Computed values

gaseous MoF5, name: molybdenum pentafluoride by ωB97M-V//ωB97X-D3(BJ) => Mo 4d share of the extra electron's orbital in the relaxed anion 67 %, F 2p share of the extra electron's orbital in the relaxed anion 26 %, share of the extra electron's orbital in the relaxed anion that lies outside the free atoms' occupied shells 6 %, root-mean-square radius of the extra electron's orbital in the relaxed anion 1.3 Å
gaseous Mo(NtBu)(OH)2, name: (tert-butylimido)dihydroxomolybdenum by ωB97M-V//ωB97X-D3(BJ) => Mo 4d share of the extra electron's orbital in the relaxed anion 60 %, Mo 5s share of the extra electron's orbital in the relaxed anion 35 %, root-mean-square radius of the extra electron's orbital in the relaxed anion 1.8 Å
gaseous MoFCl5, name: pentachlorofluoromolybdenum by ωB97M-V//ωB97X-D3(BJ) => Mo 4d share of the extra electron's orbital in the relaxed anion 58 %, Cl 3p share of the extra electron's orbital in the relaxed anion 39 %, root-mean-square radius of the extra electron's orbital in the relaxed anion 1.8 Å
gaseous MoH3, name: molybdenum trihydride by ωB97M-V//ωB97X-D3(BJ) => Mo 4d share of the extra electron's orbital in the relaxed anion 59 %, H 1s share of the extra electron's orbital in the relaxed anion 25 %, Mo 5s share of the extra electron's orbital in the relaxed anion 10 %, share of the extra electron's orbital in the relaxed anion that lies outside the free atoms' occupied shells 6 %, root-mean-square radius of the extra electron's orbital in the relaxed anion 1.8 Å